Calculated properties

[r2SCAN+D3(BJ)] TiHf2O6 in P42/mnm, #136: hole mass (harmonic mean over directions) = 2.126 m_e
[rVV10] Sn3S5Se in P31m, #157, 2D sheet, 2 layers (remark: doubtful): hole mass (harmonic mean over directions) = 2.244 m_e
[GGA-PBEsol] LaCuO3 in P21/c: hole mass (harmonic mean over directions) = 2.619 m_e, shear modulus (Hill average) = 31.08 GPa, Young's modulus (Hill average) = 81.42 GPa, Poisson's ratio (Hill average) = 0.310, longitudinal speed of sound in a polycrystal = 4.468 km/s
[GGA-PBEsol] Al2TeSSe in Cc, #9: hole mass (harmonic mean over directions) = 0.547 m_e, shear modulus (Hill average) = 14.86 GPa, Young's modulus (Hill average) = 36.85 GPa, highest zone-centre vibration of the computed cell = 460.8 cm⁻¹, energy of mixing from Al2S2Se and Al2Te2Se in the I41md structure = -3.938 meV/atom, Poisson's ratio (Hill average) = 0.240
[HISS] ZnReF6 in R-3: hole mass (harmonic mean over directions) = 4.685 m_e, largest spin moment on one atom = 1.867 μB
[r2SCAN+D3(BJ)] RhInF6 in C2/m, #12, 2D sheet, 3 layers: hole mass (harmonic mean over directions) = 5.147 m_e
[r2SCAN+D3(BJ)] OsHBrCl5 in Cm, #8 (remark: doubtful): hole mass (harmonic mean over directions) = 2.097 m_e
[r²SCAN] BiAcCs2Te4 in P2/m, #10: hole mass (harmonic mean over directions) = 0.595 m_e, shear modulus (Hill average) = 13.80 GPa, Young's modulus (Hill average) = 35.06 GPa, Poisson's ratio (Hill average) = 0.271, longitudinal speed of sound in a polycrystal = 2.779 km/s, transverse speed of sound in a polycrystal = 1.558 km/s
[r²SCAN] ZnCu2Cl4 in I-42m, #121: hole mass (harmonic mean over directions) = 1.982 m_e
[r²SCAN] CrSrBaO4 in P21/m, #11 (remark: doubtful): hole mass (harmonic mean over directions) = 4.823 m_e
[GGA-PBEsol] Cs2Te3 in Cmc21 (remark: doubtful): hole mass (harmonic mean over directions) = 0.556 m_e
[PBEsol+D3] Sn2CdZnO6 in R3, #146: hole mass (harmonic mean over directions) = 2.249 m_e, energy of mixing from ZnSnO3 and CdSnO3 in the R3c structure = 14.45 meV/atom
[r2SCAN+rVV10] PbMgBr4 in P2/m, #10, 2D sheet, 1 layer: hole mass (harmonic mean over directions) = 0.867 m_e
[rVV10] Tl2O2ClBr in Pmm2, #25, 2D sheet, 1 layer (remark: doubtful): hole mass (harmonic mean over directions) = 0.761 m_e
[r2SCAN+D3(BJ)] Te2As2S in R-3m, #166 (remark: doubtful): hole mass (harmonic mean over directions) = 0.294 m_e
[GGA-PBEsol] AuSr2N in R-3m, #166 (remark: doubtful): hole mass (harmonic mean over directions) = 2.045 m_e
[HSE] Ba2SrCaSe4 in P2/m: hole mass (harmonic mean over directions) = 0.525 m_e
[HSE] RhMgRbCl6 in P312, #149 (remark: doubtful): hole mass (harmonic mean over directions) = 5.918 m_e
[SG4] AuAgSrSiTe3Se in P1, #1: hole mass (harmonic mean over directions) = 0.272 m_e
[r²SCAN] Cs5CuBi2 in R-3m: hole mass (harmonic mean over directions) = 0.915 m_e
[HSE] Li2KSb in Pmmn, #59: hole mass (harmonic mean over directions) = 0.365 m_e
[LAK] GaBi3S3Te2Se in Pm, #6 (remark: doubtful): hole mass (harmonic mean over directions) = 0.742 m_e
[GGA-PBEsol] ScYLa2O6 in P21/c, #14: hole mass (harmonic mean over directions) = 1.786 m_e, energy of mixing from LaScO3 and LaYO3 in the Pnma structure = 11.75 meV/atom
[LDA] Sc2InGa4AlAs8 in Pm: hole mass (harmonic mean over directions) = 0.210 m_e